Calculated properties

We ran optB88-vdW on the (001) surface of cubic Nb4SbSe8 (F-43m) (thickness t = 15.8 Å) (remark: doubtful: it includes the strain energy of another functional's geometry) and found that its surface energy is 0.41 J/m².
We ran GGA-PBEsol on the (100) surface of ThCr2Si2-type GdIr2Si2 (thickness t = 6.1 Å) (remark: not the ground state) and found that its mean distance to the nearest neighbour is 2.488 Å, its distance between the film's outermost nuclei is 4.298 Å and its shortest distance between two atoms is 2.335 Å.
When the (10-10) surface of rhombohedral BiF6Mo (R-3) (thickness t = 4.9 Å) is calculated with GGA-PBEsol, the largest spin moment on one atom is 1.856 μB.
When the (100) surface of tetragonal ordered CdS0.4Se0.6 (I-4m2) (thickness t = 8.5 Å) is calculated with r²SCAN, the surface energy is 0.39 J/m².
When selenium incorporated on the tellurium sublattice (SeTe) in tetragonal SbSc2Te (P4/mmm) (substitution level 1/8) is calculated with vdW-DF3-opt2, the density of states within about 0.4 eV of the Fermi level is 0.511 states/eV per atom.
When gold incorporated on the manganese sublattice (AuMn) in hexagonal CFKMnO3 (P-6c2) (substitution level 1/6) is calculated with r²SCAN (remark: not the ground state), the net spin moment of the cell is 24 μB and the largest spin moment on one atom is 4.384 μB.
We ran HSE on Co2Cu2Ni (C2/m) (remark: doubtful: it relaxed to a cell whose proportions differ from the given one's by over 8%) and found that its net moment is 0.99 μB per atom.
We ran LAK on monoclinic Ag2BeSe2SiTe2 (C2) and found that its mean electron mass is 0.18 electron masses.
When orthorhombic CuF2O2Pb2 (Fmmm) is calculated with PBEsol+DMFT, the largest lasting moment of a d shell in the paramagnet is 0.751 μB and the largest instantaneous moment of a d shell is 0.909 μB.
When the (110) surface of tetragonal WZn3Zr4 (P4/mmm) (thickness t = 4.7 Å) is calculated with HSEsol, the calculated band gap is 0.00 eV.
We ran SevenNet-0 (machine-learned potential) on tetragonal Al2CrMn2Mo2W (P-4m2) and found that its energy of mixing from MoCrMnAl and MoWMnAl in the F-43m structure is -0.734 meV/atom.
When the (10-10) surface of trigonal Ca2SnTe3 (P-3m1) (thickness t = 11.6 Å) is calculated with MS1, the ionization potential is 3.69 eV.
When the (100) surface of tetragonal AgTbTe2 (P-42_1m) (thickness t = 13.9 Å) is calculated with GGA-PBEsol (remark: not the ground state), the electron affinity is 5.19 eV.
When a neutral chlorine-on-bromine antisite defect (ClBr) in a sheet of BrClZr (cell size N_atoms = 36) is calculated with LDA (remark: doubtful), the electron affinity is 3.23 eV.
We ran GGA-PBEsol on a neutral C interstitial in GdPd2O4 (I41/a) (28-atom cell) and found that its density of states within about 0.4 eV of the Fermi level is 0.285 states/eV per atom, its spin polarisation near the Fermi level is 4.52 %, its net spin moment of the cell is 27.89 μB and its largest spin moment on one atom is 6.851 μB.
When rhombohedral O3Ta2 (R-3) is calculated with SevenNet-l3i5+D3(BJ) (machine-learned potential), the energy of formation is -2.36 eV per atom.
We ran r²SCAN on monoclinic BiBrCaTe2 (C2/m) and found that its volume is 36.9 Å³ per atom.
We ran SevenNet-l3i5 (machine-learned potential) on the (11-20) surface of rhombohedral ordered Mg0.5Hg0.5I (R-3m) (thickness t = 10.2 Å) and found that its surface energy is 0.07 J/m².
When monoclinic ordered InP0.5As0.5 (Cm) is calculated with BEEF-vdW, the calculated gap between filled and empty levels is 0.111 eV.
We ran vdW-DF-C09 on the neutral selenium self-interstitial (Se(i)) in rhombohedral GeSb2Se4 (R3m) (28-atom supercell, elemental reference states) (remark: doubtful: it includes the strain energy of another functional's geometry) and found that its defect formation energy is 1.85 eV.
We ran HSE on a slab cut parallel to the (100) plane of Si2V2W (roughly 10 angstroms thick, using the ordered phase's crystallographic axes, outermost vanadium atoms replaced by niobium) and found that its calculated band gap is 0.00 eV.
We ran GGA-PBEsol on a neutral vacant lanthanum site (VLa) (12-fold site) in tetragonal La2Pd5Si2 (P4/mmm) (36-atom supercell, elemental reference states) and found that its defect formation energy is 4.18 eV.
When nitrogen incorporated on the oxygen sublattice (NO) (site 6 of 6) in triclinic ordered SrHf0.75Zr0.25O3 (P-1) (substitution level 1/24) is calculated with MACE-MPA-0 (machine-learned potential), the substitution energy is 4.89 eV.
When gold incorporated on the aluminum sublattice (AuAl) in Cr3Si-type AlNb3 (substitution level 1/8) is calculated with TM, the density of states within about 0.4 eV of the Fermi level is 1.201 states/eV per atom.